Simulation summary

AM05 predicts that W at the Cd position (W_{Cd}) in tetragonal cadmium diarsenide (I4_122, #98) (1 in 8) (remark: doubtful: the moment doesn't fit the electron count, so bands are partly filled on this k-mesh) has a net spin moment of the cell of 1.852 μB and a largest spin moment on one atom of 1.334 μB. HISS predicts that a two-dimensional structure of rhombohedral Bi2Se2Te (R3m, #160) (2 layers) (remark: doubtful) has an electron affinity of 4.43 eV. CAM-B3LYP gives Y substituting for Np in NpIn3 (Pm-3m) (1 in 8) a net spin moment of the cell of 4 μB and a largest spin moment on one atom of 3.891 μB. DFT-r2SCAN gives monoclinic Li2CaBr4 (C2/m, #12) a volume of 28.7 Å³ per atom. DFT-r2SCAN predicts that the (111) surface of cubic Ti2Co6B (Fm-3m, #225) (12.5 Å film) (remark: doubtful) has a magnetic moment of 0.40 μB per atom. DFT-HSE06 predicts that the (100) surface of tetragonal SrMg2PtGa (I4mm, #107) (4.4 Å film) (remark: doubtful) has a density of states within about 0.2 eV of the Fermi level of 0.428 states/eV per atom. DFT-HSE06 gives RhPt2Ni2Al5 (P4/mmm) (remark: doubtful: it includes the strain energy of another functional's geometry) a formation energy of -0.99 eV per atom. DFT-r2SCAN gives tetragonal La2Ru2GeSi (P4mm, #99) a volume of 21.9 Å³ per atom.